Sr₂NbO₄ (strontium niobium oxide) (I4/mmm, No. 139), In-for-Nb substitution, 1-in-5 replacement by r2SCAN+rVV10 -> substitution energy 1.88 eV
MgCdZn₂O₄ (magnesium cadmium zinc oxide) (R3m, No. 160), neutral Cd-on-Mg antisite defect, simulation box of 32 atoms by PBEsol+D3(BJ) -> calculated widest gap near the Fermi level 0.314 eV, calculated gap between filled and empty levels 0.314 eV
YBiO₂I₂ (P4mm, No. 99), two-dimensional (2D) nanosheet, number of layers: 1 by BEEF-vdW (remark: doubtful) -> electron affinity 4.62 eV
Hf₄Se₃STe₄ (Cm, No. 8) by rev-vdW-DF2 -> volume 27.2 Å³/atom
Zr4AlN3 (P63/mmc), O substituting for N (site 1 of 2), 1 in 18 by MACE-MPA-0 (machine-learned potential) -> substitution energy -1.74 eV
(100) Cs₂TeCl₄Br₂ surface (I4/mmm, No. 139), 15.1 Å slab by BLYP -> electron affinity 3.57 eV
TlGaO₂ (thallium gallium oxide) (Ima2, No. 46), neutral native Ga interstitial, 32-atom simulation cell, with respect to the elemental phases by HSE (remark: doubtful: it includes the strain energy of another functional's geometry) -> formation energy 3.03 eV
As (P-3m1), neutral N interstitial, 36-atom cell, from the pure elements by r2SCAN+D4 -> formation energy 2.10 eV
Al₅InGa₂P₂As₆ (Cm, No. 8) by GGA-PBEsol -> formation energy -0.39 eV/atom
InAl2BP4 (Pm), Sn substituting for P (site 4 of 4), 1 in 16 by LDA (remark: doubtful) -> net spin moment of the cell 0.421 μB, largest spin moment on one atom 0.078 μB
Ca₈BiSbTe₄Br₂ (C222, No. 21) by sX-LDA -> median energy of the optical transitions 4.693 eV
quadruple perovskite Fe₄Cu₃CdO₁₂, neutral Cu-on-Fe antisite defect, simulation box of 40 atoms by GAM -> density of states within about 0.4 eV of the Fermi level 0.356 states/eV per atom, spin polarisation near the Fermi level -10.33 %, net spin moment of the cell 22 μB, largest spin moment on one atom 3.626 μB